DFT results

[r²SCAN] Mn13Si2 in P-1 (remark: the magnetic order is undecided): magnetization M = 0.00 μB/atom
[r²SCAN] Ba6Pb2Ti3SnO18 in Cm: magnetization M = 0.00 μB/atom
[r²SCAN] Pr8CoV3O16(AsO4)4 in I-42m (remark: 4f moments left out): magnetization M = 0.00 μB/atom
[r²SCAN] V4B11 in P6/mmm: magnetization M = 0.00 μB/atom
[r²SCAN] Hf2OsAl3 in P6_3/mmc (remark: the magnetic order is undecided): magnetization M = 0.05 μB/atom
[r²SCAN] Tb2C2Te in C2/c (remark: 4f moments left out): magnetization M = 0.00 μB/atom
[r2SCAN+rVV10] Ra2N in P6_3mc: magnetization M = 0.00 μB/atom
[r²SCAN] Sc2Zr5GeS14 in P-1: magnetization M = 0.00 μB/atom
[r2SCAN+rVV10] Li2InAlTeSe3 in Pc: magnetization M = 0.00 μB/atom
[r²SCAN] potassium tetrasilicate in R3m: magnetization M = 0.00 μB/atom
[r²SCAN] YZr2N in Cmmm: magnetization M = 0.00 μB/atom
[GGA-PBEsol] zirconium diantimonide in I4/mcm: magnetization M = 0.00 μB/atom